Calculated properties

| Compound | Symmetry | Case | Theory | Remark | Result |
|---|---|---|---|---|---|
| trigonal BiAlTe2 | P-3m1 | (10-13) surface | r2SCAN+rVV10 | perhaps lowered by a distortion | surface energy per unit area 0.24 J/m² |
| orthorhombic La2Pt8As | Amm2 | (010) surface | the study of adsorption in HSE06+D4 (starting from r2SCAN's structures) | - | HSE06+D4 adsorption energy of hydrogen -1.13 eV |
| trigonal TeSe2 | P-3m1 | - | r2SCAN+rVV10 | - | K_0 31 GPa |
| TiSi5O12 | P2 | - | DFT (r2SCAN) | - | formation energy per atom -3.04 eV atom⁻¹ |
| orthorhombic La2CeYTi2O10 | Pmn21 | - | hybrid DFT (HSE06) | - | calculated E_gap 2.46 eV |
| rhombohedral CoPt2 | R-3m | - | DFT (r2SCAN) | - | maximum local magnetic moment 2.22 μB; magnetisation μ_0M 0.00 T; absolute value of the spin polarization at E_F 0.00 %; energy of the lowest non-ferromagnetic order relative to the ferromagnetic state -25 meV per magnetic atom |
| rhombohedral Sr3Ir2O9 | R-3c | (10-14) surface | DFT (r2SCAN) | - | surface energy per unit area 0.68 J/m² |
| Rb2CaSnO4 | Pbcn | (100) surface | band alignment in G0W0 (on r2SCAN's bands) | - | E_vac − E_VBM (G0W0, lowest-energy surface) 2.82 eV; electron affinity χ at the G_0W_0 level -2.11 eV |
| Ta2FeRu3Al2 | P-4m2 | (112) surface, no spin | DFT (r2SCAN) | - | WF 4.61 eV |
| tetragonal SrZrVGeO | P4/nmm | - | DFT (r2SCAN) | - | formation energy per atom -1.57 eV atom⁻¹ |
| pyrochlore Nd2Pt2O7 | - | - | hybrid DFT (HSE06) | 4f levels left out | calculated E_gap 2.67 eV |
| triclinic Ba4Mn4MoO3(PO4)(P2O7)3 | P1 | - | r2SCAN+U, without spin-orbit coupling, at 300 K | - | conduction-band density of states effective mass 15.23 m_0; DOS effective mass m_d* for holes 15.67 m_0 |
| defect chalcopyrite zinc indium telluride | - | H interstitial (H_i) | the study of a defect (r2SCAN, against HSE06's band edges) | - | energy of formation of the defect with the Fermi energy at the gap centre, in the growth limit that favours it 1.63 eV |
| orthorhombic SrLa2Ge2Si | Cmcm | (010) surface | DFT (r2SCAN) | on (010), with the saddle 0.70 eV below the gas | kinetic barrier to dissociative adsorption of N2 gas with the r2SCAN meta-GGA 0.00 eV |
| orthorhombic Ti7Sn16TeO48 | Fmmm | - | hybrid DFT (HSE06) | - | formation energy per atom -2.04 eV atom⁻¹ |
| orthorhombic ScSbSe3 | Fdd2 | - | r2SCAN+rVV10 | - | elastic shear modulus 20 GPa; Young's modulus 48 GPa |
| monoclinic Ru3Rh | C2/m | (001) surface | DFT (r2SCAN) | - | surface energy per unit area 2.34 J/m² |
| orthorhombic lanthanum monogermanide | Cmcm | - | DFT (r2SCAN) | - | D_calc 6.50 g cm⁻³; cohesive energy 4.84 eV atom⁻¹; DOS at E_F 0.559 per eV per atom |
| orthorhombic cuprous oxide | Ima2 | (001) surface | r2SCAN+U+rVV10 | - | surface energy per unit area 0.94 J/m² |
| h-BN-type magnesium oxide | - | - | DFT (r2SCAN) | - | stabilisation energy of the self-trapped hole relative to the delocalised hole 0.36 eV; hole polaron level above the VBM 1.39 eV |
| tetragonal Li2CuAlP2 | P-4m2 | (101) surface | DFT (r2SCAN) | may be polar | surface energy per unit area 0.72 J/m² |
| orthorhombic Hf3Ti2Ta7Au3 | Cmmm | (010) surface | DFT (PBEsol) | - | surface energy per unit area 1.60 J/m² |
| trigonal Sc3In3Se4S2 | P-3m1 | - | r2SCAN+rVV10 | - | elastic shear modulus 29 GPa; Young's modulus 73 GPa |
| tetragonal niobium disulfide | I4/mcm | (001) surface | DFT (r2SCAN) | - | ionization energy 6.18 eV |